Computed values

## clean C54-TiSi2(001), surface Ti atom (bonded to 8 Si, and to Si of the adsorbate; level with the adsorbate-free surface's top heavy atom; one of 2 alike) beside reacted SiCl2 (split into Si (on Si and Ti) and 2 × Cl (on Ti)), coverage 0.64 per nm²
r2SCAN on r2SCAN+rVV10 geometries results
remark: the thin slab distorts; the surface is metastable, as it has a lower form; other products may be lower
Bader charge of Ti (ground state): 1.27 e
Bader charge of Ti (with the core hole, counting its charge): 0.87 e

## NiSi2 (space group Fm-3m), Ti migration by the vacancy mechanism, on Ni's site, paired with a vacancy of Ni
r2SCAN results
Bader charge of Ti (in the lowest state): 1.11 e
magnetic moment of Ti (in the lowest state): 0 μB
relaxation volume (in the lowest state): 2.2 Å³
shortest Ti-Si distance (in the lowest state): 2.43 Å
shortest Ti-Ni distance (in the lowest state): 2.78 Å

## TiO2(110) (rutile, clean surface), surface Ti atom (bonded to 5 O, and to Cl of the adsorbate; 0.9 Å below the adsorbate-free surface's top heavy atom) beside reacted MoO2Cl2 (split into ClMoO2 (on O and Ti) and Cl (on Ti)), coverage 0.87 per nm²
r2SCAN on r2SCAN+rVV10 geometries results
remark: other products may be lower; less sure, as electrons probably drifted into a level that the hole pulls down
Bader charge of Ti (with the core hole, counting its charge): 2.05 e

## bare Rh(111), Ti atom (in I3Ti; bonded to 3 I, and to 4 Rh of the surface) of reacted TiI4 (split into I3Ti (on Rh) and I (on Rh)), coverage 1.01 per nm²
r2SCAN on r2SCAN+rVV10 geometries results
remark: other products may be lower
Bader charge of Ti (ground state): 1.41 e
Bader charge of Ti (with the core hole, counting its charge): 1.07 e
adsorbate's gain of Bader electrons with the core hole (which overstates the charge transfer): 1.22

## pristine (10-10)-oriented slab of wurtzite-phase ZnO, Ti atom (in C9H21O3Ti; bonded to 3 O, and to 2 O and Zn of the surface) of the adsorbed product of the step Ti(OiPr)4 → Ti(OiPr)3* + OiPr*, coverage 0.75 per nm²
r2SCAN on r2SCAN+rVV10 geometries results
remark: the product may have lower forms
Bader charge of Ti (ground state): 2.26 e

## 4H-SiC (space group P63mc), Ti_Si-C_i pair, 4H polytype, charge 0, on the Si site with 4 C at 1.88 to 1.89 Å and the C site with 4 Si at 1.89 Å, atom: Ti with 6 C at 2.01 to 2.80 Å, part of the defect
r2SCAN results
Bader charge of Ti (ground state): 1.71 e

## (2×1)-reconstructed Si0.5Ge0.5(100) with each dimer atom capped by a single H, Ti atom (in Cl3Ti; bonded to 3 Cl, and to Si of the surface) of the adsorbed product of the step Si-H* + TiCl4 → Si-TiCl3* + HCl, coverage 0.82 per nm²
r2SCAN on r2SCAN+rVV10 geometries results
remark: one random arrangement of the alloy; the product may have lower forms
Bader charge of Ti (ground state): 1.75 e